Al4 Co1 in R-3m was studied in r2SCAN meta-GGA, where its lowest optical-branch frequency at the BZ center (negative for an imaginary mode) equals 98.97 1/cm.

Ca3SnSe4 in P4/mmm (-2.4% biaxial strain in the (001) plane) was studied in HSE06 hybrid DFT, where its calculated E_gap equals 0.50 eV.

Ag1 Ge2 Pd1 Y1 in I-4m2 was studied in BEEF-vdW, where its density of electronic states g(E) within roughly 0.2 eV on either side of the Fermi level equals 0.337 states/eV per atom.

Al1 As1 Cd1 O1 in Pca2_1 was studied in DFT (PBEsol), where its calculated E_gap equals 0.34 eV.

Cu1 Pt2 W1 in P4/mmm ((100)-plane biaxial strain: +0.75%) was studied in HISS+SOC, where its mean atomic volume equals 14.4 A^3/atom.

As1 Fr1 Na2 S4 in I-42m was studied in r2SCAN meta-GGA, where its mean atomic volume equals 29.2 A^3/atom.

Within revTPSS, Au1 Pt1 Ti2 in Cmmm (remark: doubtful: it includes the strain energy of another functional's geometry) is found to have a ΔHf of -0.61 eV atom⁻¹.

Hf1 Ru4 V3 in P4/mmm was studied in MACE-MPA-0 (machine-learned potential), where its elastic stiffness coefficient c44 equals 74.24 GPa, its Poisson's ratio (Hill) equals 0.375, its polycrystalline longitudinal sound velocity equals 5.112 km s⁻¹, its S-wave velocity of the polycrystalline material equals 2.286 km s⁻¹ and its Debye temperature ΘD from the average sound velocity equals 315.0 K.

Within r2SCAN+D4, CaGa2O4 in P21 is found to have a direction-averaged hole mass mh (harmonic mean) of 1.763 m0.

Within HSE06 hybrid DFT, Mg1 Ta1 Zn1 in P4/nmm is found to have a density of electronic states g(E) within roughly 0.2 eV on either side of the Fermi level of 0.389 states/eV per atom.

Within r2SCAN meta-GGA, Ba2 Mo1 N1 Zn1 in P4/mmm is found to have a net magnetization of 0.43 μB/atom.

Pt2Mo-type VNi2 in Immm (+2% [001] uniaxial strain) was studied in DFT (PBEsol), where its density of electronic states g(E) within roughly 0.2 eV on either side of the Fermi level equals 0.849 states/eV per atom, its mean magnitude of the group velocity on the Fermi surface equals 3.436 10⁵ m/s, its strain energy Es equals 3.688 meV per atom and its uniaxial stress (+ tensile, − compressive) equals 5.307 GPa.